gas-phase proton-transfer reaction GeCl2(OH)2 + H2O → GeCl(OH)3 + HCl by transition-state theory with Eckart tunneling on ωB97M-V//ωB97X-D3(BJ) (remark: this method missed its lab check on rates; part of the path wasn't followed, so the barrier may be higher) -> log10 of the rate constant in cm³ molecule⁻¹ s⁻¹ (100 °C, high-pressure limit) -21.7, log10 of the rate constant in cm³ molecule⁻¹ s⁻¹ (200 °C, high-pressure limit) -20.2, log10 of the rate constant in cm³ molecule⁻¹ s⁻¹ (300 °C, high-pressure limit) -19.2, log10 of the rate constant in cm³ molecule⁻¹ s⁻¹ (400 °C, high-pressure limit) -18.5
gas-phase proton-transfer reaction BBr3 + CH3C(O)OH → BBr2OC(CH3)(O) + HBr by transition-state theory with Eckart tunneling on CCSD(T)//ωB97X-D3(BJ) (remark: the same calculation in ωB97M-V missed its lab check on rates; overstated, as the saddle lies below the reactants; its basis overbinds saddles with such heavy atoms, so the barrier is probably too low) -> log10 of the rate constant in cm³ molecule⁻¹ s⁻¹ (100 °C, high-pressure limit) -12.5, log10 of the rate constant in cm³ molecule⁻¹ s⁻¹ (200 °C, high-pressure limit) -13.0, log10 of the rate constant in cm³ molecule⁻¹ s⁻¹ (300 °C, high-pressure limit) -13.3, log10 of the rate constant in cm³ molecule⁻¹ s⁻¹ (400 °C, high-pressure limit) -13.5
the gas-phase abstraction Cu(P(CH3)3)(acac) + NH2 → Cu(P(CH2)(CH3)2)(acac) + NH3, acac: acetylacetonate by transition-state theory with Eckart tunneling on r²SCAN-D4//ωB97X-D3(BJ) (remark: not checked against measurements; overstated, as the saddle lies below the reactants) -> log10 of the rate constant in cm³ molecule⁻¹ s⁻¹ (100 °C, high-pressure limit) -9.5, log10 of the rate constant in cm³ molecule⁻¹ s⁻¹ (200 °C, high-pressure limit) -10.3, log10 of the rate constant in cm³ molecule⁻¹ s⁻¹ (300 °C, high-pressure limit) -11.0, log10 of the rate constant in cm³ molecule⁻¹ s⁻¹ (400 °C, high-pressure limit) -11.4
gas-phase ligand exchange Rh(Me-amd)(CO)2 + Al(CH3)3 → Rh(CH3)(CO)2 + Al(Me-amd)(CH3)2, Me-amd: N,N'-dimethylacetamidinate by transition-state theory with Eckart tunneling on ωB97M-V//ωB97X-D3(BJ) (remark: not checked against measurements; one step's saddle wasn't found in DFT; overstated, as the saddle lies below the reactants; the pair may be trapped as a complex) -> log10 of the rate constant in cm³ molecule⁻¹ s⁻¹ (100 °C, high-pressure limit) -9.6, log10 of the rate constant in cm³ molecule⁻¹ s⁻¹ (200 °C, high-pressure limit) -10.5, log10 of the rate constant in cm³ molecule⁻¹ s⁻¹ (300 °C, high-pressure limit) -11.3, log10 of the rate constant in cm³ molecule⁻¹ s⁻¹ (400 °C, high-pressure limit) -11.9